Relaxed structures from a DFT study of a Ga vacancy near the interface of pseudomorphic Al0.5Ga0.5N on GaN(0001)

They can include metastable forms and reference structures, such as a clean host or a free molecule. Learned potentials proposed many of the starting structures, and made any amorphous part.

A periodic cell (Al40Ga119N160, charge +3), relaxed in r2SCAN:
319
Lattice="12.7344 0 0 0 11.0283 0 0 0 25.6158" pbc="T T T"
N 0.003 1.843 0.734
N 3.184 1.841 0.688
N 6.371 1.842 0.734
N 9.551 1.84 0.689
N 1.591 4.599 0.684
N 4.778 4.599 0.732
N 7.96 4.597 0.688
N 11.146 4.599 0.732
N 0.001 7.354 0.683
N 3.186 7.356 0.728
N 6.368 7.355 0.687
N 9.556 7.356 0.732
N 1.595 10.114 0.732
N 4.776 10.112 0.688
N 7.963 10.113 0.732
N 11.143 10.111 0.688
Ga 4.773 0.919 1.341
Ga 11.14 0.919 1.343
Ga 3.18 3.677 1.34
Ga 9.548 3.676 1.342
Ga 1.59 6.434 1.34
Ga 7.958 6.433 1.341
Ga 6.366 9.191 1.341
Ga 12.732 9.189 1.341
Ga 1.601 0.926 1.353
Ga 7.968 0.925 1.354
Ga 0.009 3.684 1.353
Ga 6.376 3.682 1.353
Ga 4.784 6.441 1.351
Ga 11.153 6.44 1.352
Ga 3.193 9.196 1.351
Ga 9.56 9.196 1.353
N 1.594 0.925 3.306
N 4.774 0.923 3.299
N 7.961 0.924 3.307
N 11.141 0.922 3.3
N 0.002 3.681 3.307
N 3.181 3.679 3.298
N 6.37 3.681 3.305
N 9.549 3.679 3.3
N 1.59 6.436 3.299
N 4.778 6.439 3.304
N 7.959 6.436 3.298
N 11.146 6.438 3.306
N 3.186 9.196 3.305
N 6.367 9.194 3.298
N 9.554 9.196 3.306
N 12.733 9.193 3.299
Ga 3.182 1.843 3.938
Ga 6.364 1.842 3.935
Ga 9.55 1.842 3.94
Ga 12.731 1.841 3.936
Ga 1.591 4.6 3.938
Ga 4.772 4.598 3.932
Ga 7.958 4.6 3.938
Ga 11.139 4.599 3.935
Ga -0.001 7.357 3.939
Ga 3.181 7.356 3.934
Ga 6.367 7.358 3.935
Ga 9.548 7.356 3.935
Ga 1.589 10.114 3.933
Ga 4.775 10.115 3.936
Ga 7.957 10.113 3.936
Ga 11.142 10.114 3.939
N 0.001 1.841 5.892
N 3.185 1.842 5.893
N 6.369 1.842 5.89
N 9.553 1.841 5.894
N 1.593 4.599 5.893
N 4.777 4.597 5.886
N 7.96 4.599 5.892
N 11.142 4.598 5.891
N 0.002 7.357 5.894
N 3.186 7.358 5.89
N 6.372 7.358 5.888
N 9.553 7.357 5.89
N 1.592 10.116 5.889
N 4.78 10.116 5.889
N 7.962 10.112 5.891
N 11.144 10.114 5.893
Ga 1.595 0.923 6.527
Ga 4.779 0.924 6.525
Ga 7.961 0.921 6.526
Ga 11.146 0.922 6.528
Ga 0.001 3.679 6.522
Ga 3.188 3.679 6.522
Ga 6.37 3.679 6.524
Ga 9.552 3.679 6.525
Ga 1.596 6.438 6.522
Ga 4.783 6.435 6.516
Ga 7.964 6.438 6.523
Ga 11.144 6.436 6.522
Ga 0.004 9.197 6.524
Ga 3.188 9.2 6.518
Ga 6.372 9.194 6.524
Ga 9.555 9.194 6.527
N 1.593 0.925 8.489
N 4.775 0.927 8.481
N 7.958 0.92 8.482
N 11.144 0.92 8.485
N 3.186 3.679 8.478
N 6.366 3.68 8.481
N 9.548 3.676 8.48
N 12.731 3.678 8.481
N 1.596 6.44 8.481
N 4.787 6.434 8.47
N 7.964 6.438 8.478
N 11.142 6.435 8.481
N 0.002 9.198 8.481
N 3.186 9.207 8.472
N 6.369 9.195 8.478
N 9.555 9.194 8.487
Ga 3.186 1.845 9.113
Ga 6.367 1.842 9.112
Ga 9.549 1.838 9.109
Ga 12.731 1.84 9.113
Ga 1.592 4.595 9.093
Ga 4.774 4.6 9.108
Ga 7.957 4.601 9.106
Ga 11.135 4.595 9.104
Ga 3.201 7.367 9.079
Ga 6.373 7.358 9.107
Ga 9.55 7.356 9.113
Ga 12.731 7.36 9.095
Ga 1.593 10.114 9.112
Ga 4.781 10.118 9.108
Ga 7.958 10.111 9.114
Ga 11.145 10.113 9.116
N 3.219 7.378 11.026
N 3.185 1.849 11.08
N 6.365 1.841 11.072
N 9.551 1.832 11.067
N 12.73 1.841 11.081
N 1.59 4.597 11.058
N 4.767 4.6 11.074
N 7.954 4.601 11.063
N 11.128 4.59 11.07
N -0.001 7.359 11.06
N 6.38 7.359 11.063
N 9.554 7.352 11.078
N 1.589 10.114 11.082
N 4.786 10.123 11.066
N 7.962 10.106 11.075
N 11.152 10.11 11.084
Ga 1.634 6.462 11.598
Ga 1.593 0.927 11.696
Ga 4.778 0.925 11.708
Ga 7.955 0.916 11.694
Ga 11.138 0.921 11.708
Ga 3.179 3.686 11.694
Ga 6.365 3.679 11.69
Ga 9.53 3.666 11.69
Ga 12.723 3.683 11.673
Ga 4.789 6.446 11.685
Ga 7.959 6.434 11.706
Ga 11.142 6.427 11.675
Ga 0.004 9.189 11.7
Ga 3.198 9.202 11.687
Ga 6.369 9.192 11.707
Ga 9.552 9.192 11.7
N 1.646 6.469 13.527
N 6.382 3.694 13.648
N 4.827 6.457 13.638
N 3.223 9.233 13.64
N 4.735 0.921 13.681
N 7.978 0.924 13.65
N 11.118 0.896 13.688
N 1.618 0.951 13.662
N 9.483 3.632 13.657
N 0.013 3.716 13.66
N 3.117 3.698 13.715
N 7.943 6.416 13.678
N 11.188 6.428 13.66
N 12.722 9.134 13.727
N 6.337 9.175 13.678
N 9.593 9.204 13.663
Al 1.567 4.705 14.086
Al 0.081 7.282 14.091
Al 9.532 1.818 14.244
Al 3.179 1.862 14.238
Ga 4.778 4.619 14.243
Al 7.941 4.594 14.244
Ga 1.614 10.118 14.249
Al 11.152 10.098 14.245
Ga 6.366 1.841 14.264
Ga -0.001 1.852 14.257
Ga 11.073 4.558 14.252
Ga 3.216 7.377 14.282
Al 6.378 7.357 14.257
Ga 9.564 7.35 14.261
Al 4.782 10.121 14.254
Ga 7.959 10.101 14.269
N 0.754 5.216 15.871
N 0.119 6.315 15.874
N 9.481 1.773 16.144
N 3.156 1.857 16.149
N 7.892 4.581 16.142
N 0.033 1.91 16.229
N 6.399 1.86 16.233
N 10.97 4.494 16.225
N 4.823 4.632 16.217
N 6.37 7.328 16.155
N 9.64 7.353 16.225
N 3.359 7.466 16.175
N 4.755 10.115 16.153
N 8 10.099 16.232
N 11.124 10.091 16.155
N 1.648 10.185 16.224
Ga 4.808 0.887 16.817
Al 7.946 0.883 16.804
Al 1.609 0.998 16.813
Ga 11.099 0.962 16.808
Ga 9.416 3.599 16.826
Al 6.397 3.68 16.803
Al 12.533 3.689 16.834
Al 11.046 6.258 16.834
Ga 7.958 6.424 16.806
Al 4.78 6.469 16.806
Al 3.207 9.191 16.809
Ga 6.363 9.172 16.801
Al 9.561 9.171 16.81
Ga 3.493 3.536 16.931
Ga 0.023 9.56 16.928
N 1.622 0.948 18.695
N 7.986 0.933 18.694
N 0.026 3.706 18.68
N 6.392 3.7 18.693
N 11.184 6.442 18.679
N 4.823 6.46 18.696
N 3.225 9.227 18.697
N 9.589 9.207 18.695
N 4.739 0.91 18.765
N 11.108 0.903 18.756
N 9.495 3.643 18.779
N 3.152 3.658 18.768
N 7.938 6.413 18.761
N 6.336 9.173 18.759
N 12.703 9.183 18.762
N 1.573 6.426 18.911
Al 1.577 4.616 19.328
Al 0.008 7.336 19.323
Ga 3.185 7.356 19.312
Al 6.37 7.356 19.34
Ga 9.558 7.358 19.347
Al 4.779 10.107 19.345
Ga 7.96 10.109 19.345
Ga 0.004 1.846 19.352
Al 3.176 1.816 19.37
Ga 6.376 1.846 19.351
Al 9.53 1.828 19.355
Ga 4.807 4.638 19.374
Al 7.946 4.596 19.354
Ga 11.128 4.591 19.365
Ga 1.64 10.121 19.372
Al 11.109 10.115 19.363
N 3.147 1.82 21.239
N 9.514 1.815 21.236
N 1.556 4.562 21.225
N 7.919 4.577 21.236
N 6.338 7.334 21.228
N 12.687 7.344 21.223
N 4.744 10.096 21.23
N 11.107 10.093 21.234
N 0.028 1.859 21.297
N 6.399 1.86 21.302
N 4.806 4.616 21.309
N 11.169 4.613 21.302
N 3.227 7.381 21.301
N 9.584 7.371 21.296
N 1.623 10.133 21.307
N 7.992 10.127 21.299
Ga 1.588 6.435 21.844
Al 1.593 0.928 21.885
Ga 4.772 0.914 21.882
Al 7.962 0.919 21.879
Ga 11.131 0.918 21.884
Al 0.003 3.68 21.879
Ga 3.173 3.675 21.882
Al 6.373 3.679 21.884
Ga 9.534 3.669 21.88
Al 4.783 6.448 21.876
Ga 7.95 6.431 21.878
Al 11.145 6.44 21.877
Al 3.197 9.195 21.877
Ga 6.36 9.186 21.875
Al 9.553 9.192 21.878
Ga 12.724 9.187 21.88
N 1.626 0.944 23.77
N 4.741 0.903 23.832
N 7.994 0.942 23.769
N 11.109 0.902 23.832
N 0.035 3.699 23.767
N 3.149 3.66 23.831
N 6.403 3.699 23.771
N 9.516 3.658 23.831
N 1.557 6.416 23.813
N 7.927 6.417 23.83
N 4.813 6.458 23.768
N 11.179 6.456 23.765
N 3.22 9.216 23.768
N 6.334 9.174 23.829
N 9.588 9.213 23.767
N 12.701 9.174 23.829
Ga 0.004 1.845 24.401
Al 3.181 1.84 24.407
Ga 6.373 1.843 24.4
Al 9.547 1.839 24.407
Al 1.588 4.601 24.4
Ga 4.781 4.603 24.398
Al 7.956 4.597 24.406
Ga 11.147 4.601 24.397
Al 0.001 7.351 24.399
Ga 3.186 7.356 24.39
Al 6.366 7.355 24.405
Ga 9.557 7.358 24.398
Ga 1.598 10.115 24.398
Al 4.774 10.11 24.405
Ga 7.964 10.114 24.397
Al 11.139 10.11 24.406

A periodic cell (Al40Ga119N160, charge +3), relaxed in r2SCAN:
319
Lattice="12.7344 0 0 0 11.0283 0 0 0 25.6158" pbc="T T T"
N 3.175 1.837 0.683
N 6.36 1.836 0.734
N 9.543 1.833 0.688
N 12.73 1.838 0.729
N 1.583 4.594 0.681
N 4.767 4.596 0.725
N 7.949 4.591 0.688
N 11.139 4.594 0.726
N 3.176 7.35 0.727
N 6.355 7.347 0.682
N 9.546 7.349 0.73
N 12.728 7.347 0.682
N 1.588 10.105 0.724
N 4.763 10.104 0.681
N 7.953 10.106 0.734
N 11.137 10.104 0.684
Ga 4.761 0.912 1.346
Ga 11.132 0.913 1.346
Ga 3.171 3.672 1.346
Ga 9.539 3.67 1.345
Ga 1.579 6.427 1.349
Ga 7.946 6.428 1.345
Ga 6.353 9.184 1.346
Ga 12.724 9.183 1.346
Ga 1.591 0.919 1.355
Ga 7.958 0.919 1.361
Ga -0.001 3.677 1.357
Ga 6.364 3.678 1.358
Ga 4.773 6.434 1.359
Ga 11.142 6.433 1.357
Ga 3.181 9.19 1.359
Ga 9.551 9.19 1.357
N 1.591 0.918 3.309
N 4.77 0.917 3.303
N 7.958 0.92 3.312
N 11.139 0.917 3.303
N 0 3.677 3.31
N 3.178 3.676 3.304
N 6.364 3.678 3.311
N 9.547 3.675 3.303
N 1.588 6.432 3.306
N 4.773 6.434 3.312
N 7.954 6.433 3.303
N 11.143 6.434 3.31
N 3.182 9.19 3.312
N 6.361 9.188 3.304
N 9.55 9.191 3.31
N 12.731 9.188 3.304
Ga 3.181 1.838 3.937
Ga 6.364 1.837 3.935
Ga 9.55 1.839 3.939
Ga 12.731 1.837 3.935
Ga 1.589 4.596 3.941
Ga 4.772 4.595 3.937
Ga 7.958 4.595 3.938
Ga 11.139 4.594 3.935
Ga 3.18 7.352 3.94
Ga 6.366 7.352 3.94
Ga 9.548 7.352 3.934
Ga 12.733 7.352 3.941
Ga 1.589 10.109 3.938
Ga 4.773 10.109 3.941
Ga 7.957 10.108 3.935
Ga 11.141 10.11 3.938
N 0.001 1.839 5.899
N 3.184 1.84 5.9
N 6.368 1.84 5.898
N 9.554 1.84 5.901
N 1.592 4.598 5.905
N 4.776 4.598 5.902
N 7.962 4.596 5.9
N 11.143 4.596 5.897
N 0.003 7.354 5.905
N 3.185 7.355 5.907
N 6.369 7.353 5.904
N 9.553 7.354 5.897
N 1.594 10.112 5.904
N 4.776 10.112 5.905
N 7.962 10.11 5.898
N 11.144 10.112 5.9
Ga 1.592 0.923 6.525
Ga 4.777 0.924 6.521
Ga 7.962 0.921 6.521
Ga 11.145 0.92 6.525
Ga 3.185 3.677 6.52
Ga 6.371 3.678 6.521
Ga 9.554 3.678 6.524
Ga 12.732 3.677 6.522
Ga 1.594 6.436 6.526
Ga 4.778 6.435 6.526
Ga 7.965 6.435 6.521
Ga 11.142 6.433 6.521
Ga 0 9.194 6.521
Ga 3.184 9.194 6.527
Ga 6.371 9.194 6.52
Ga 9.554 9.191 6.523
N 1.594 0.927 8.499
N 4.779 0.928 8.49
N 7.966 0.923 8.49
N 11.149 0.921 8.493
N 0 3.68 8.492
N 3.188 3.679 8.489
N 6.374 3.68 8.492
N 9.559 3.68 8.492
N 1.599 6.438 8.505
N 4.782 6.437 8.508
N 7.97 6.437 8.489
N 11.147 6.433 8.491
N 0.004 9.196 8.489
N 3.187 9.197 8.509
N 6.375 9.197 8.489
N 9.56 9.192 8.495
Ga -0.001 1.845 9.116
Ga 3.189 1.845 9.11
Ga 6.375 1.841 9.106
Ga 9.559 1.842 9.108
Ga 1.594 4.59 9.096
Ga 4.78 4.588 9.102
Ga 7.969 4.599 9.105
Ga 11.147 4.599 9.118
Ga 3.191 7.358 9.106
Ga 6.386 7.361 9.096
Ga 9.561 7.355 9.114
Ga 12.731 7.361 9.096
Ga 1.585 10.119 9.105
Ga 4.79 10.122 9.097
Ga 7.97 10.114 9.107
Ga 11.149 10.114 9.113
N 6.377 1.84 11.08
N 9.565 1.841 11.077
N 0 1.852 11.094
N 3.189 1.855 11.088
N 1.596 4.592 11.072
N 4.778 4.585 11.088
N 7.972 4.601 11.076
N 11.152 4.603 11.099
N 0.001 7.363 11.072
N 3.197 7.362 11.133
N 6.396 7.364 11.074
N 9.569 7.354 11.091
N 1.583 10.122 11.092
N 4.797 10.131 11.075
N 7.972 10.111 11.079
N 11.162 10.112 11.089
Ga 1.564 6.419 11.633
Ga 4.831 6.42 11.633
Ga 3.196 9.247 11.635
Ga 1.593 0.941 11.695
Ga 4.783 0.942 11.703
Ga 7.974 0.922 11.688
Ga 11.148 0.92 11.711
Ga 0.006 3.685 11.714
Ga 3.176 3.687 11.715
Ga 6.389 3.675 11.685
Ga 9.558 3.674 11.704
Ga 7.984 6.433 11.702
Ga 11.156 6.439 11.714
Ga 0.001 9.184 11.719
Ga 6.385 9.202 11.697
Ga 9.565 9.196 11.696
N 4.74 0.925 13.689
N 8.001 0.937 13.653
N 11.131 0.896 13.694
N 1.627 0.954 13.664
N 0.058 3.728 13.7
N 3.131 3.701 13.727
N 6.407 3.701 13.653
N 9.528 3.655 13.684
N 1.587 6.431 13.659
N 7.953 6.421 13.686
N 4.84 6.453 13.665
N 11.222 6.459 13.7
N 12.73 9.139 13.73
N 3.227 9.239 13.667
N 6.347 9.184 13.682
N 9.602 9.211 13.663
Ga 3.205 7.366 13.815
Ga 6.387 1.84 14.246
Ga 4.791 4.584 14.241
Al 7.973 4.597 14.248
Al 6.407 7.374 14.236
Ga 1.585 10.137 14.245
Al 4.805 10.137 14.236
Al 9.562 1.832 14.254
Ga 0.001 1.859 14.265
Al 3.178 1.867 14.257
Ga 11.136 4.593 14.276
Al 1.587 4.665 14.297
Al 0.061 7.321 14.299
Ga 9.583 7.36 14.261
Ga 7.984 10.115 14.261
Al 11.163 10.1 14.264
N 6.375 7.353 16.14
N 4.766 10.127 16.141
N 6.417 1.844 16.214
N 9.525 1.791 16.153
N 0.022 1.912 16.228
N 3.122 1.898 16.165
N 4.819 4.588 16.21
N 7.921 4.577 16.152
N 11.122 4.591 16.236
N 9.646 7.365 16.227
N 11.167 10.041 16.166
N 8.01 10.11 16.226
N 1.606 10.179 16.214
N 1.455 4.854 16.294
N 0.164 7.113 16.297
Al 7.979 0.899 16.798
Ga 11.144 0.902 16.806
Al 1.557 1.005 16.803
Ga 4.782 1.005 16.804
Al 6.409 3.632 16.794
Ga 9.523 3.636 16.811
Al 12.66 3.713 16.835
Ga 3.155 3.76 16.831
Ga 8.042 6.419 16.804
Al 11.149 6.365 16.836
Ga 0.047 9.149 16.834
Ga 6.39 9.206 16.817
Al 9.581 9.183 16.804
Al 5.143 6.242 16.892
N 1.447 6.354 16.855
Al 3.191 9.609 16.895
N 1.451 6.355 18.429
N 1.612 0.932 18.682
N 4.724 0.896 18.746
N 7.98 0.929 18.685
N 6.38 3.691 18.678
N 12.719 3.668 18.699
N 7.902 6.408 18.747
N 11.128 6.426 18.7
N 4.794 6.45 18.659
N 3.206 9.204 18.66
N 9.576 9.198 18.689
N 11.097 0.883 18.754
N 9.489 3.64 18.76
N 3.131 3.66 18.752
N 6.328 9.171 18.754
N 12.697 9.158 18.755
Ga 3.142 7.331 19.226
Al 3.161 1.827 19.341
Al 9.531 1.821 19.344
Al 1.537 4.549 19.278
Al 7.937 4.582 19.345
Al 12.667 7.334 19.278
Al 11.118 10.098 19.341
Ga 6.373 1.832 19.351
Ga 12.712 1.823 19.356
Ga 4.766 4.563 19.365
Ga 11.106 4.576 19.366
Al 6.367 7.368 19.356
Ga 9.532 7.355 19.357
Ga 1.558 10.122 19.366
Al 4.788 10.109 19.355
Ga 7.97 10.113 19.35
N 3.132 1.816 21.215
N 9.503 1.806 21.224
N 1.535 4.588 21.16
N 7.905 4.568 21.222
N 6.312 7.327 21.218
N 12.699 7.309 21.16
N 3.176 7.351 21.185
N 4.724 10.081 21.217
N 11.098 10.076 21.219
N 0.02 1.848 21.294
N 6.383 1.849 21.291
N 4.79 4.608 21.286
N 11.151 4.601 21.299
N 9.565 7.363 21.296
N 1.611 10.121 21.287
N 7.977 10.12 21.293
Al 1.584 0.92 21.881
Ga 4.749 0.912 21.882
Al 7.953 0.914 21.882
Ga 11.12 0.903 21.884
Ga 3.147 3.671 21.865
Al 6.361 3.672 21.883
Ga 9.521 3.657 21.886
Al 12.723 3.676 21.864
Ga 1.564 6.419 21.86
Al 4.755 6.433 21.852
Ga 7.935 6.417 21.886
Al 11.136 6.426 21.864
Al 3.172 9.177 21.852
Ga 6.348 9.182 21.885
Al 9.544 9.186 21.882
Ga 12.71 9.165 21.865
N 0.031 3.695 23.748
N 4.79 6.455 23.737
N 11.173 6.452 23.749
N 3.209 9.194 23.736
N 1.619 0.932 23.76
N 4.728 0.893 23.822
N 7.983 0.935 23.764
N 11.099 0.893 23.826
N 3.132 3.655 23.808
N 6.388 3.693 23.762
N 9.504 3.651 23.828
N 1.548 6.409 23.801
N 7.911 6.408 23.826
N 6.321 9.166 23.823
N 9.576 9.207 23.763
N 12.691 9.158 23.809
Al 3.168 1.833 24.409
Ga 6.361 1.836 24.408
Al 9.537 1.83 24.414
Ga 12.731 1.838 24.401
Al 1.577 4.59 24.407
Ga 4.765 4.597 24.397
Al 7.944 4.588 24.415
Ga 11.14 4.595 24.398
Ga 3.175 7.349 24.403
Al 6.348 7.345 24.406
Al 12.722 7.344 24.407
Ga 9.548 7.351 24.402
Ga 1.588 10.102 24.396
Al 4.758 10.099 24.405
Ga 7.955 10.108 24.408
Al 11.131 10.101 24.409

A periodic cell (Al40Ga119N160, charge +4, net moment 1 μB), relaxed in r2SCAN:
319
Lattice="12.7344 0 0 0 11.0283 0 0 0 25.6158" pbc="T T T"
N 0.002 1.842 0.737
N 3.182 1.84 0.691
N 6.369 1.841 0.736
N 9.55 1.839 0.69
N 1.59 4.598 0.689
N 4.777 4.599 0.736
N 7.958 4.597 0.69
N 11.145 4.599 0.735
N 0 7.353 0.689
N 3.185 7.355 0.734
N 6.366 7.354 0.69
N 9.554 7.355 0.734
N 1.594 10.113 0.736
N 4.774 10.111 0.69
N 7.962 10.112 0.734
N 11.142 10.111 0.69
Ga 4.772 0.918 1.346
Ga 11.138 0.918 1.347
Ga 3.179 3.676 1.347
Ga 9.547 3.675 1.346
Ga 1.588 6.433 1.348
Ga 7.956 6.432 1.345
Ga 6.364 9.19 1.345
Ga 12.73 9.189 1.347
Ga 1.599 0.925 1.359
Ga 7.967 0.924 1.358
Ga 0.007 3.682 1.359
Ga 6.375 3.681 1.357
Ga 4.783 6.44 1.357
Ga 11.15 6.439 1.358
Ga 3.192 9.196 1.358
Ga 9.558 9.196 1.358
N 1.593 0.924 3.309
N 4.773 0.923 3.301
N 7.961 0.924 3.309
N 11.141 0.921 3.303
N 0.002 3.681 3.311
N 3.18 3.679 3.302
N 6.369 3.681 3.308
N 9.549 3.678 3.302
N 1.59 6.436 3.303
N 4.777 6.439 3.308
N 7.958 6.436 3.301
N 11.145 6.438 3.309
N 3.185 9.196 3.309
N 6.366 9.194 3.3
N 9.553 9.195 3.308
N 12.732 9.193 3.303
Ga 3.181 1.842 3.942
Ga 6.364 1.841 3.938
Ga 9.549 1.842 3.942
Ga 12.73 1.841 3.94
Ga 1.59 4.6 3.943
Ga 4.772 4.598 3.935
Ga 7.957 4.6 3.941
Ga 11.138 4.598 3.938
Ga 3.18 7.356 3.938
Ga 6.367 7.357 3.939
Ga 9.547 7.356 3.938
Ga 12.732 7.357 3.943
Ga 1.587 10.114 3.938
Ga 4.775 10.115 3.94
Ga 7.956 10.113 3.938
Ga 11.14 10.114 3.942
N 0.001 1.841 5.895
N 3.185 1.842 5.895
N 6.369 1.842 5.892
N 9.553 1.841 5.896
N 1.593 4.599 5.897
N 4.777 4.597 5.889
N 7.961 4.599 5.894
N 11.143 4.599 5.893
N 0.002 7.357 5.897
N 3.187 7.358 5.894
N 6.373 7.357 5.891
N 9.554 7.357 5.892
N 1.592 10.116 5.892
N 4.78 10.116 5.892
N 7.963 10.113 5.892
N 11.145 10.114 5.896
Ga 1.595 0.924 6.527
Ga 4.78 0.925 6.525
Ga 7.962 0.922 6.525
Ga 11.146 0.922 6.528
Ga 0.001 3.679 6.523
Ga 3.189 3.679 6.522
Ga 6.371 3.679 6.523
Ga 9.553 3.679 6.525
Ga 1.597 6.438 6.524
Ga 4.785 6.435 6.517
Ga 7.965 6.438 6.523
Ga 11.145 6.436 6.523
Ga 0.004 9.197 6.524
Ga 3.189 9.2 6.518
Ga 6.373 9.195 6.523
Ga 9.555 9.194 6.527
N 1.594 0.927 8.49
N 4.777 0.928 8.482
N 7.96 0.921 8.482
N 11.146 0.921 8.486
N 3.187 3.68 8.48
N 6.368 3.68 8.482
N 9.55 3.677 8.481
N 12.732 3.679 8.484
N 1.598 6.44 8.486
N 4.789 6.435 8.473
N 7.967 6.438 8.479
N 11.144 6.435 8.483
N 0.003 9.199 8.483
N 3.188 9.207 8.476
N 6.372 9.196 8.478
N 9.557 9.194 8.488
Ga 3.188 1.845 9.108
Ga 6.369 1.843 9.107
Ga 9.551 1.839 9.105
Ga 12.732 1.841 9.11
Ga 1.594 4.594 9.089
Ga 4.777 4.599 9.102
Ga 7.959 4.601 9.102
Ga 11.137 4.596 9.102
Ga 3.204 7.367 9.075
Ga 6.378 7.359 9.1
Ga 9.552 7.356 9.109
Ga 12.732 7.361 9.091
Ga 1.593 10.116 9.107
Ga 4.785 10.12 9.101
Ga 7.961 10.112 9.109
Ga 11.146 10.114 9.112
N 3.222 7.379 11.031
N 3.187 1.85 11.081
N 6.369 1.842 11.071
N 9.553 1.834 11.066
N 12.731 1.844 11.083
N 1.592 4.597 11.062
N 4.771 4.598 11.074
N 7.957 4.602 11.062
N 11.131 4.592 11.073
N 0.001 7.36 11.064
N 6.386 7.361 11.061
N 9.558 7.354 11.079
N 1.59 10.116 11.082
N 4.791 10.126 11.063
N 7.965 10.108 11.073
N 11.153 10.112 11.085
Ga 1.633 6.461 11.583
Ga 1.594 0.93 11.689
Ga 4.782 0.928 11.698
Ga 7.958 0.917 11.686
Ga 11.138 0.923 11.702
Ga 3.183 3.685 11.685
Ga 6.37 3.678 11.681
Ga 9.532 3.667 11.685
Ga 12.724 3.684 11.668
Ga 4.799 6.444 11.665
Ga 7.965 6.434 11.697
Ga 11.143 6.428 11.669
Ga 0.004 9.193 11.691
Ga 3.202 9.211 11.667
Ga 6.374 9.194 11.696
Ga 9.555 9.193 11.693
N 1.646 6.468 13.528
N 7.98 0.926 13.647
N 6.384 3.695 13.646
N 4.834 6.458 13.632
N 3.227 9.238 13.634
N 4.737 0.922 13.678
N 11.119 0.899 13.686
N 1.619 0.952 13.662
N 9.485 3.635 13.656
N 0.016 3.72 13.666
N 3.12 3.698 13.717
N 7.947 6.416 13.675
N 11.192 6.429 13.665
N 12.723 9.137 13.727
N 6.341 9.177 13.673
N 9.595 9.205 13.66
Al 1.57 4.699 14.079
Al 0.078 7.289 14.082
Al 9.533 1.82 14.237
Al 3.181 1.86 14.229
Ga 4.781 4.614 14.229
Al 7.944 4.595 14.236
Ga 11.073 4.559 14.246
Ga 3.222 7.379 14.187
Al 6.389 7.36 14.239
Ga 1.611 10.122 14.235
Al 4.79 10.126 14.235
Al 11.151 10.102 14.236
Ga 6.37 1.841 14.253
Ga -0.001 1.852 14.251
Ga 9.566 7.353 14.253
Ga 7.963 10.104 14.26
N 0.771 5.225 15.886
N 0.134 6.328 15.887
N 3.158 1.846 16.145
N 9.479 1.777 16.14
N 7.89 4.582 16.138
N 6.365 7.333 16.144
N 3.434 7.508 16.126
N 4.758 10.104 16.142
N 11.118 10.096 16.15
N 0.032 1.91 16.226
N 6.397 1.855 16.227
N 10.974 4.499 16.223
N 4.819 4.628 16.213
N 9.636 7.354 16.222
N 8 10.1 16.227
N 1.642 10.182 16.221
Ga 4.813 0.887 16.81
Al 7.948 0.884 16.799
Al 1.603 1.002 16.808
Ga 11.094 0.966 16.802
Ga 9.418 3.6 16.821
Al 6.402 3.67 16.798
Al 12.53 3.687 16.829
Al 11.042 6.26 16.827
Al 4.842 6.435 16.813
Ga 7.966 6.422 16.799
Ga 6.374 9.177 16.801
Al 9.558 9.172 16.806
Al 3.207 9.259 16.817
Ga 3.496 3.52 16.923
Ga 0.009 9.568 16.921
N 1.619 0.944 18.69
N 7.983 0.932 18.689
N 0.021 3.704 18.675
N 6.387 3.698 18.687
N 11.178 6.441 18.674
N 4.817 6.454 18.689
N 3.218 9.224 18.691
N 9.585 9.206 18.69
N 4.736 0.905 18.757
N 11.104 0.903 18.751
N 9.493 3.643 18.774
N 3.148 3.656 18.759
N 7.931 6.411 18.753
N 6.332 9.171 18.755
N 12.7 9.181 18.754
N 1.566 6.422 18.973
Ga 3.229 7.381 19.344
Al 6.375 7.357 19.344
Ga 9.546 7.359 19.348
Al 12.686 7.361 19.346
Al 4.785 10.11 19.349
Ga 7.959 10.111 19.347
Al 3.175 1.807 19.37
Ga 6.377 1.842 19.353
Al 9.525 1.828 19.355
Ga 12.73 1.837 19.354
Al 1.57 4.556 19.35
Ga 4.808 4.626 19.381
Al 7.943 4.593 19.354
Ga 11.119 4.587 19.368
Ga 1.629 10.125 19.379
Al 11.098 10.119 19.363
N 3.144 1.819 21.235
N 9.511 1.813 21.233
N 1.552 4.567 21.225
N 7.915 4.576 21.232
N 6.331 7.332 21.225
N 12.688 7.34 21.222
N 4.738 10.092 21.227
N 11.106 10.091 21.231
N 0.026 1.859 21.294
N 6.395 1.857 21.299
N 4.801 4.615 21.307
N 11.166 4.612 21.3
N 3.217 7.376 21.297
N 9.581 7.368 21.293
N 1.62 10.132 21.305
N 7.988 10.125 21.296
Al 1.59 0.929 21.891
Ga 4.769 0.913 21.888
Al 7.959 0.918 21.883
Ga 11.126 0.917 21.889
Ga 3.174 3.67 21.893
Al 6.372 3.676 21.889
Ga 9.528 3.666 21.885
Al 12.728 3.677 21.887
Ga 1.581 6.431 21.875
Al 4.785 6.441 21.887
Ga 7.946 6.428 21.883
Al 11.137 6.435 21.885
Al 3.192 9.2 21.888
Ga 6.358 9.185 21.881
Al 9.549 9.191 21.882
Ga 12.72 9.192 21.891
N 1.624 0.943 23.771
N 4.738 0.901 23.832
N 7.992 0.941 23.768
N 11.107 0.901 23.832
N 0.033 3.699 23.768
N 3.146 3.659 23.833
N 6.4 3.698 23.771
N 9.514 3.658 23.831
N 1.555 6.415 23.821
N 7.924 6.416 23.83
N 4.809 6.457 23.769
N 11.177 6.455 23.766
N 3.217 9.213 23.769
N 6.331 9.172 23.829
N 9.585 9.212 23.767
N 12.699 9.172 23.831
Ga 0.002 1.843 24.408
Al 3.179 1.837 24.414
Ga 6.371 1.842 24.406
Al 9.544 1.837 24.412
Al 1.585 4.597 24.412
Ga 4.78 4.601 24.407
Al 7.954 4.596 24.411
Ga 11.144 4.599 24.405
Ga 3.186 7.357 24.404
Al 6.364 7.354 24.411
Ga 9.554 7.357 24.404
Al 12.729 7.351 24.411
Ga 1.596 10.114 24.407
Al 4.772 10.109 24.412
Ga 7.962 10.114 24.403
Al 11.136 10.109 24.413
